{"compound": "monoclinic Lu2O3", "space_group": "C2/m, no. 12", "system": "at 600 K", "method": "r2SCAN meta-GGA", "frequency below which heat is carried in 100 nm grains (50%) [cm-1]": 74, "frequency below which heat is carried in 100 nm grains (90%) [cm-1]": 237}